With SCAN+rVV10, we obtain for the (111) surface plane of Y6Al2N (Fm-3m) (t_film = 21.9 Å) a workfunction of 3.64 eV.
Calculations on the neutral Mg(Rh) defect in MgZrRhAl (F-43m) (32 atoms per supercell) with hybrid DFT (HSE06) yield a calculated largest energy gap near the Fermi level of 0.412 eV and a calculated ε(lowest unoccupied) − ε(highest occupied) of 0.000 eV.